Simulation summary

Compound  System  Theory  Remark  Result
unsupported (111) nanosheet comprising 10 cationic layers of orthorhombic Pca21-ZrO2  polar axis ∥ c, adsorbate-free  r2SCAN+rVV10  not checked against measurements; the k-mesh can miss a band edge  electron affinity (from the bulk band edge, polarization's positive face) 1.37 eV; electron affinity (from the bulk band edge, polarization's negative face) 4.67 eV
unsupported (100) nanosheet comprising 6 cationic layers of orthorhombic Pca21-HfO2  polar axis [001], F-substituted surfaces, 2 O per 25 Å² on each face exchanged for 2 F apiece  HSE06 on r2SCAN+rVV10 geometries  not checked against measurements; the k-mesh can miss a band edge  electron affinity (from the bulk band edge, mean of both faces) 4.19 eV